Within LAK on r2SCAN geometries, Zn-substituted SiGe (F-43m, 3.12% Zn occupancy on the Si site, 7.3×10²⁰ cm⁻³) (ordered alloy phase, periodic dopants in the neutral charge state, undoped r2SCAN lattice vectors, spin-orbit effects omitted) (remark: the same calculation in HSE06 missed its lab check; the band is ill-defined at some k-points; the mass is rough, as the band is strongly mixed) is found to have a hole conductivity effective mass of 0.388 mₑ and an unscreened free-carrier plasma energy of 2.28 eV. Within DFT (PBEsol), diffusion of the pair of substitutional Cl and a vacancy on Al sites along the coincidence interface of Al-terminated θ-CuAl2(001) with O-terminated α-quartz SiO2(0001) (3:5 lattice match, 15° rotation, strains of 3.5% and -0.4% in SiO2) (remark: the same calculation in r2SCAN missed its lab check; an idealized interface) is found to have a migration energy along [010] of 2.80 eV, a migration energy along [-100] of 2.80 eV, a lowest activation energy for migration along the boundary minus that in the bulk of 1.65 eV and a migration barrier in the easiest direction minus the bulk's, plus the segregation energy of -1.38 eV. Within transition-state theory on RPBE with PBEsol's prefactor, a single nickel adatom at a close-packed step of Nb(110) (remark: the same calculation in r2SCAN+rVV10 missed its lab check on barriers; the slab's magnetism may be an artefact) is found to have a rate constant k(25 °C) per path for hops along the step's lower edge of 480000 s⁻¹, a rate constant k(100 °C) per path for hops along the step's lower edge of 1.1e+07 s⁻¹, a rate constant k(250 °C) per path for hops along the step's lower edge of 3.9e+08 s⁻¹ and a rate constant k(400 °C) per path for hops along the step's lower edge of 2.8e+09 s⁻¹. An H atom (neighbours In at 1.86 Å (which has 4 O), In at 2.17 Å (4 O), In at 2.43 Å (4 O); nearest O at 2.88 and 3.04 Å) at an O vacancy holding one H (charge 0; as H on metal; the missing O was bonded to 3 In; nearest metals In at 2.1 Å, In at 2.1 Å, In at 2.2 Å, In at 3.1 Å and Zn at 3.5 Å) in amorphous In-Zn oxide (In:Zn = 5:1) was studied in HSE06 on r2SCAN geometries (remark: a learned potential made the glass; the structure isn't a minimum in HSE06; it may ionize in a larger cell; this form is never the stable one in HSE06), where its spin-up minus spin-down s-electron count in the atomic PAW sphere equals 0.009 electrons. Within HSE06 hybrid DFT, N incorporated on the O sublattice neighboring N incorporated on the O sublattice in rutile GeO2 in P42/mnm (charge -1, spin 1/2, about C1 symmetry, nucleus: O with 3 Ge at 1.87 to 1.93 Å, 2.68 Å from the atom with the most spin) is found to have an isotropic ¹⁷O HFCC of -7.34 MHz, a uniaxial hyperfine constant b of the oxygen-17 nucleus (A∥ = a + 2b) of -3.44 MHz, a ¹⁷O quadrupole coupling constant of 7.79 MHz, a η_EFG of 0.02, a Voronoi spin population of the atom of 0.018 electrons and a site-projected net spin of s character (PAW sphere) of 0.001 electrons. amorphous gallium zinc oxide (1:5 Ga:Zn) with one O replaced by F (O site with Ga–O = 1.87 Å and Zn–O = 2.02, 2.03, 2.12 Å before defect formation) was studied in r2SCAN meta-GGA (remark: a learned potential made the glass; not checked against measurements; one site in one model; includes a lasting rearrangement of the glass), where its reaction energy for filling the oxygen vacancy with ½F2 (charge state 0 → +1, Fermi level at the CBM, negative if favorable) equals -5.29 eV and its reaction energy for filling the oxygen vacancy with ½F2 (charge state +2 → +1, Fermi level at the CBM, negative if favorable) equals -4.92 eV. Ni(N,N,N',N'-tetramethylethylenediamine)Cl2* + AlH2* → Ni(N,N,N',N'-tetramethylethylenediamine)Cl* + AlH2Cl* on Al-terminated NiAl(100) (tmeda: tetramethylethylenediamine) was studied in RPBE//rev-vdW-DF2 (remark: this method puts whole depositions too far uphill), where its ΔE_rxn (species adsorbed separately) equals -0.32 eV. an extra rhodium atom in compacted amorphous SiO2 (charge state +2, averaged over the lowest-energy site in each cell) was studied in r2SCAN meta-GGA (remark: this method missed its lab check; the glass is a bond-switching model), where its NN distance around Rh equals 2.09 Å. An In atom (bonded to 6 O and 1 H; to 6 O without the defect; 2.37 Å from the defect) at interstitial H (charge -1; as H on metal; nearest metals In at 1.8 Å, In at 2.1 Å, In at 2.4 Å, Zn at 3.0 Å and Zn at 3.1 Å) in indium zinc oxide (amorphous, 2 In per 1 Zn) was studied in r2SCAN meta-GGA (remark: such values missed their lab check, which had only other elements; a learned potential made the glass; usually not the lowest form at this charge; the sign means little, as η is near 1), where its C_Q (e²qQ/h) of ¹¹⁵In equals -148 MHz and its quadrupolar asymmetry equals 0.91. gaseous SiOBr (name: bromooxosilicon) was studied in binary-encounter-Bethe (BEB) theory on G0W0 levels//ωB97X-D3(BJ) (remark: not checked against measurements), where its 100 eV total electron ionisation (EI) cross-section equals 8.25 Å², its 200 eV total electron ionisation (EI) cross-section equals 6.44 Å², its 500 eV total electron ionisation (EI) cross-section equals 3.73 Å² and its 1000 eV total electron ionisation (EI) cross-section equals 2.24 Å². Sr incorporated on the Zr sublattice neighboring Nb incorporated on the Zr sublattice in baddeleyite (ZrO2) (charge -2, spin 1/2, about C1 symmetry, nucleus: O with 1 Zr at 1.99 Å, 1 Nb at 2.01 Å and 1 Sr at 2.44 Å, 2.01 Å from the atom with the most spin) was studied in HSE06 hybrid DFT, where its principal component of A(¹⁷O) with the smallest absolute value equals -4.10 MHz, its ¹⁷O HFC principal value A_ii (second largest in magnitude) equals 7.75 MHz, its ¹⁷O A-tensor eigenvalue of largest magnitude equals 9.52 MHz and its core correction A_1c to the ¹⁷O Fermi-contact hyperfine coupling equals 1.23 MHz. N_O near the a-Al2O3/a-InGaZnO4 interface (layer: amorphous Al2O3, distance from interface 2: 2.6 Å, bonded atoms: 2 Al) was studied in TASK (remark: one site in one model; the same calculation in HSE06 missed its lab check), where its 0/-1 trap level above the valence band edge of amorphous InGaZnO4 equals 1.78 eV. Within r2SCAN+rVV10, α-cristobalite SiO2(101) with 4.9 Si-H per nm² and adsorbed NH2 (coverage 0.61 per nm², reacted: its N on 1 Si, H came loose from the slab, and in the surface 1 Si-H bond opened) (remark: not checked against measurements; other products may be lower) is found to have a reactive adsorption energy relative to the gas-phase molecule (negative = exothermic) of -0.88 eV. a free-standing (010) film of 6 cation layers cut from antipolar orthorhombic (Pbca) HfO2 (indexed on a 10.0 × 5.2 × 5.0 Å cell, with 2 × (O replaced by NH) on each face per 50 Å² cell) was studied in r2SCAN+rVV10 (remark: not checked against measurements), where its mean metal–ligand bond distance ⟨d⟩ in metal layer 1 numbered from the surface and averaged over the two faces equals 2.075 Å, its mean metal–ligand bond distance ⟨d⟩ in metal layer 2 numbered from the surface and averaged over the two faces equals 2.127 Å and its mean metal–ligand bond distance ⟨d⟩ in metal layer 3 numbered from the surface and averaged over the two faces equals 2.131 Å. Within r2SCAN meta-GGA, an In atom (with a share of the trapped electrons; neighbours O at 2.16, 2.26, 2.33, 2.40 and 2.42 Å; nearest metal Zn at 2.77 Å; 3.04 Å from the defect) at interstitial H (charge -1; as a hydroxyl; nearest metals Zn at 2.2 Å, In at 2.4 Å, In at 2.6 Å, Zn at 2.7 Å and Zn at 2.8 Å) in amorphous In-Ga-Zn oxide (In:Ga:Zn = 2:1:3) (remark: not checked against measurements; a learned potential made the glass; it may ionize in a larger cell; metals trap two of the electrons, and in HSE06 such forms are almost never as stable as charge +1; without the cell's charged background, about 0.2 eV higher per unit of positive charge; with the core hole its sign may differ) is found to have an initial-state contribution to the In 1s binding energy shift from the average over In atoms in the defect-free film of -0.13 eV and an initial-state In 1s core-level shift (CLS) from the same atom's binding energy in the pristine structure of 0.05 eV. Within DFT (PBEsol), Al0.67Sc0.33N in the flat-layer P6_3/mmc-type hexagonal structure (planarity imposed), with Zn on 8.33% and Hf on 8.33% of cation sites (zero external stress, random alloy modelled by one Al24Sc16Hf4Zn4N48 SQS) (remark: not checked against measurements) is found to have an energy difference from the wurtzite phase, E − E_wurtzite of 19.0 meV per formula unit. Within HSE06 hybrid DFT, a Ga vacancy neighboring Ca incorporated on the Ga sublattice in GaN (total spin moment of 1 μB in the +1 charge state and 0 μB in the 0 charge state) (remark: the same atoms are lower as another defect; such barriers missed their lab check, and real ones can be far lower) is found to have a classical barrier for electron capture at charge state +1 (configuration-coordinate diagram) of 0.94 eV and an E_b (Marcus), electron capture, q = +1 of 1.10 eV. Within RPBE, Mn occupying Al sites at the coincidence-lattice interface of Al3Sc(111) against Ta-terminated TaN(0001) (WC structure) (areal solute density 1/0.87 nm⁻², commensurate 1:4 surface cells, θ = 0°, ε(TaN) = -1.6%, -1.6%) (remark: not checked against measurements; an idealized interface, with no sites tried inside the TaN) is found to have an energy change on moving the solute from a substitutional site in bulk Al3Sc to the most stable segregation site of 0.36 eV. Within LAK on r2SCAN geometries, an O atom (bonded to 2 Ga and 1 Zn at 1.82 to 2.22 Å) in amorphous mixed oxide of indium, gallium and zinc in the atomic proportions 1:4:1 (melt-quench model no. 5, without defects) (remark: such values missed their lab check; a learned potential made the glass; the sign means little, as η is near 1) is found to have an electric quadrupole coupling constant C_Q of the O-17 nucleus of 5.27 MHz. A vacancy of Ga next to interstitial H in zinc-blende GaP in F-43m (charge -2, C3v symmetry, local vibrational mode: the highest of 3, mainly a stretch of P-H) was studied in r2SCAN meta-GGA, where its ω_harm equals 2334 cm⁻¹, its harmonic vibrational frequency (64-site supercell, single k-point) equals 2343 cm⁻¹ and its harmonic vibrational frequency of the deuterated defect (H → D) equals 1677 cm⁻¹. Cr at the coincidence interface between Ru(0001) and β-Si3N4(0001) (most open Ru site substituted (one solute per 1.58 nm²), 25:3 commensurate cells, misorientation 30°, Si3N4 strains 2.6% and 2.6%) was studied in r2SCAN meta-GGA (remark: not checked against measurements; an idealized interface, with no sites tried inside the Si3N4), where its E_seg relative to a substitutional site in bulk Ru (negative if bound) equals -0.44 eV. Within r2SCAN+rVV10//rev-vdW-DF2, the reaction Zr(CH3)2Cp2* → Zr(CH3)Cp2* + CH3* on Al-terminated D023-ZrAl3(110) (remark: the same calculation in rev-vdW-DF2 missed its lab check; the barrier may be too low, as DFT didn't follow the whole path; the barrier may be far too high, as the path may not begin at the reactant's lowest pose) is found to have an activation energy from the adsorbed reactant of 0.60 eV and a saddle-point energy with respect to the gaseous reactant of -0.25 eV. Within HSE06 hybrid DFT, Nb incorporated on the Mg sublattice in ordered Mg0.5Zn0.5O in Pmc21 (atomically ordered alloy) (remark: a less sure level; less sure for a partly filled d or f shell; the host's gap may be too narrow) is found to have a (2+/3+) charge transition level above the VBM of 2.48 eV and a (2+/3+) charge transition level below the CBM of 1.38 eV. an N vacancy near the interface of SiO2 on the polar faces of GaN (0.7 Å into the GaN from interface 2, the N face, (000-1), of GaN against SiO2, at a site bonded to 3 Ga + 1 Si) was studied in HISS (remark: one site in one model; a metastable level in HSE06; the defect moves or rebonds away from this site; includes a wider rearrangement of the stack; the same calculation in HSE06 missed its lab check), where its trap energy E_T − E_V for the +3/+2 transition, with respect to the GaN valence band equals 2.60 eV. Pb incorporated on the Ge sublattice in ordered GeSe0.75S0.25 in P-1 (ordered alloy, Wyckoff position 2i with 1 S and 2 Se neighbors at an average distance of 2.53 Å) was studied in r2SCAN+rVV10 with HSE06 band edges, where its stable dopant charge state q (the only one) equals 0.00 e. An O atom (bonded to 2 Ga and 1 Zn at 1.85 to 1.91 Å) in gallium zinc oxide (amorphous, 1 Ga per 1 Zn) (melt-quench model no. 4, without defects) was studied in r2SCAN with semicore states (remark: such values missed their lab check; a learned potential made the glass), where its electric quadrupole coupling constant C_Q of the O-17 nucleus equals 5.47 MHz. Within HSE06 hybrid DFT, Rh incorporated on the Si sublattice in 4H-SiC (4H polytype, charge -2, spin 3/2, on the hexagonal site of Si, about C3v symmetry, nucleus: C with 3 Si at 1.82 Å and 1 Rh at 2.07 Å, 2.07 Å from the atom with the most spin, mean of 3 alike) is found to have a carbon-13 contact hyperfine coupling of 3.46 MHz, an axial component b of the carbon-13 hyperfine tensor (A∥ = a + 2b) of 3.90 MHz, a Voronoi spin population of the atom of 0.179 electrons, a site-projected net spin of s character (PAW sphere) of 0.004 electrons and a p-orbital spin population in the atom's PAW sphere of 0.072 electrons. a single H atom inserted into amorphous Ta50Si20N30 (no ZPVE, mean of per-cell values) was studied in r2SCAN meta-GGA (remark: not checked against measurements; a learned potential made the glass), where its incorporation energy per atom at the most stable site (H2 gas reference) equals -0.19 eV. Within DFT (PBEsol), Pt randomly substituted for Ti in TiSi2 in Fddd (concentration 36% on the titanium sublattice, 11.9 per 100 sites overall) (remark: many defects may have changed form on relaxing; a cell changed shape, which a film might not allow) is found to have a density of states at the Fermi level of 0.35 states/(eV atom). Rh on Zn's site in wurtzite ZnO in P63mc (charge 0, spin 3/2, about C3v symmetry, nucleus: O with 4 Zn at 1.96 to 1.98 Å, 5.01 Å from the atom with the most spin, mean of 6 alike) was studied in HSE06 hybrid DFT, where its isotropic ¹⁷O HFCC equals -0.91 MHz, its uniaxial hyperfine constant b of the oxygen-17 nucleus (A∥ = a + 2b) equals -0.21 MHz, its Voronoi spin population of the atom equals 0.003 electrons and its p-orbital spin population in the atom's PAW sphere equals 0.002 electrons. An O atom (neighbours Zn at 2.01 Å (which has 5 O), In at 2.10 Å (6 O), In at 2.10 Å (5 O), In at 2.27 Å (6 O)) in amorphous mixed oxide of indium, gallium and zinc in the atomic proportions 5:1:3 (melt-quench model no. 6, without defects) was studied in r2SCAN meta-GGA (remark: not checked against measurements; a learned potential made the glass), where its initial-state contribution to the O 1s binding energy shift from the average over O atoms in the defect-free film equals -0.37 eV. A surface O atom (bonded to Ge, and to Si of the adsorbate; level with the adsorbate-free surface's top heavy atom) beside the adsorbed product of the step O-H* + Si2Cl6 → O-Si(SiCl3)Cl2* + HCl (SiCl3 = trichlorosilyl) on (2×1)-reconstructed Ge(100) surface with one Ge–OH and one Ge–H per dimer, all Ge–OH on the same side of the row (0.78 nm⁻² coverage) was studied in r2SCAN+rVV10 (remark: the product may have lower forms), where its O–Ge bond length equals 1.82 Å and its O–Si bond length to the adsorbate equals 1.59 Å.